Computed values

MnFeInGa [Pmmm], -3% biaxial strain in the (010) plane, other dimensions held by optB88-vdW → computed band-gap energy 0.00 eV
LaNiCuGa [R3m] by r²SCAN → average DOS within approximately ±0.2 eV of the Fermi level 0.672 states/eV per atom, Fermi velocity averaged over the Fermi surface 4.011 10⁵ m/s, Drude ħω_p (rms average over x, y and z) 4.536 eV, Drude plasma frequency for light polarized in the basal plane 5.160 eV, ω_p ∥ c 2.912 eV, ρ_0λ averaged over transport directions 13.11 10⁻¹⁶ Ω m²
Rh4Sn3Pb5 [P-43m], +2.4% uniaxial strain along [110], other dimensions held by HSE06 → strain energy per atom 5.069 meV atom⁻¹, applied uniaxial stress (σ > 0 for tension) 2.944 GPa
Ca2Zn5O7 [R3m] by PBEsol → mean atomic volume 13.2 Å³/atom
Sr2AgAs [R-3m] by r²SCAN → electron effective mass 0.27 mₑ
ZrNbN2 [P-6], on the lattice of ZrWN2 by optB86b-vdW → average DOS within approximately ±0.4 eV of the Fermi level 0.419 states/eV per atom
TiB3N4 [Pm] by PBEsol → formation energy from the elements -1.06 eV/atom
YSc2In2N5 [Imm2] by r²SCAN (remark: without LO-TO splitting) → highest Γ-point phonon frequency 612 cm⁻¹
In3Ga2As4Sb [R3m] by PBEsol → lowest zone-center optical phonon frequency (negative if imaginary) 27.33 cm⁻¹, orientation-averaged phonon thermal conductivity at 300 K 6.504 W m-1 K-1, lattice thermal conductivity perpendicular to the c axis at 300 K 7.612 W m-1 K-1, isotropic average of the lattice thermal conductivity tensor at 300 K in the absence of isotopic disorder 6.532 W m-1 K-1
TiSiC2 [R3m], -1% biaxial strain in the (0001) plane by r²SCAN → mean atomic volume 11.5 Å³/atom
CaGa2O4 [P21/m] by r²SCAN → ρ_calc 5.108 g/cm³, nearest-neighbor distance averaged over all atoms 2.013 angstrom, unit cell dimension a 5.739 angstrom, cell length b 3.931 angstrom, lattice constant c 7.161 angstrom, β (conventional cell) 101.5 degrees
Ruddlesden-Popper Ba2SnO4 [I4/mmm] by r²SCAN → unit cell dimension a 4.159 angstrom, lattice constant c 13.31 angstrom, ρ_calc 6.598 g/cm³, nearest-neighbor distance averaged over all atoms 2.235 angstrom [observed: a = 4.13, c = 13.27 Å; Ba2SnO4 (I4/mmm): density 6.4 g/cm³ (nanostructure, experimental, nanocrystalline powder, hydrostatic in toluene)]
AgAlSiS4 [I-4] by DD-RSH-CAM → computed minimum vertical band gap 4.829 eV
Hg4SnPb3S4 [P3m1] by SCAN+rVV10 → computed minimum vertical band gap 0.560 eV
Rb2NaTa3O9 [P-3m1] by MACE-MPA-0+D3(BJ) (machine-learned potential) → lowest zone-center optical phonon frequency (negative if imaginary) -41.51 cm⁻¹
CaIn2PbBr6 [R3], +1.5% uniaxial strain along [0001] by r²SCAN → static dielectric constant ε_0 17.5
In2AlP2As [I-4m2] by PBEsol → mean atomic volume 24.4 Å³/atom
BiSe2 [P-1] by SCAN+rVV10 → mean atomic volume 29.7 Å³/atom
Rb2PbCd2S4 [C2/m] by PBEsol → orientationally averaged effective hole mass (harmonic average) 1.169 mₑ, isotropic shear modulus μ (Hill approximation) 14.89 GPa, Young's modulus (Voigt–Reuss–Hill average) 38.00 GPa, Hill-averaged Poisson ratio 0.276, isotropic aggregate V_P 3.137 km/s
Ga3AlAs2Sb2 [R3m], +1% uniaxial strain along [1-100] by GAM → lowest zone-center optical phonon frequency (negative if imaginary) 42.51 cm⁻¹
Ni2Al3In [Pn-3m] by MS2 (remark: doubtful: it includes the strain energy of another functional's geometry) → mixing energy relative to NiIn2 and NiAl2 in the Fm-3m structure 55.72 meV atom⁻¹
YScOSe2 [P4/nmm] by HSE06 → computed minimum vertical band gap 0.638 eV
In3AlP3As [Cm] by MACE-MPA-0 (machine-learned potential) → lowest zone-center optical phonon frequency (negative if imaginary) 56.77 cm⁻¹
LiCu3TiSe4 [P-43m] by r²SCAN → computed minimum vertical band gap 1.895 eV
CsK2TlCl4 [P2/m] by PBEsol → formation energy from the elements -1.74 eV/atom
Pd7Al [Fm-3m] by PBEsol → lowest zone-center optical phonon frequency (negative if imaginary) 65.48 cm⁻¹, λ_e-ph 0.280, electron mean free path (EMFP) at 300 K 6.721 nm
Tl2CaGeS4 [I-42m] by PET-MAD-S 1.6 (machine-learned potential) → mean atomic volume 25.9 Å³/atom
ZrTa2N [P4/nmm] by PBEsol (remark: without LO-TO splitting) → highest Γ-point phonon frequency 579 cm⁻¹
Pd6Au2Zn3Cd [I4mm] by SevenNet-0 (machine-learned potential) (remark: doubtful: it relaxed to a cell whose proportions differ from the given one's by over 8%) → mean atomic volume 15.8 Å³/atom
LuHfN [P-6m2] by r²SCAN → lowest zone-center optical phonon frequency (negative if imaginary) 53.33 cm⁻¹
CaSrGaSi [Amm2] by PET-MAD-S 1.6 (machine-learned potential) → lowest zone-center optical phonon frequency (negative if imaginary) 114.9 cm⁻¹
AgIn5 [P-62m] by r²SCAN → mean atomic volume 24.6 Å³/atom